DFT results

Crystal, Theory, Electron barrier [eV], Hole barrier [eV]
h-BN monolayer supported on W (100), r²SCAN+rVV10 with HSE06 band edges, 1.893, 3.728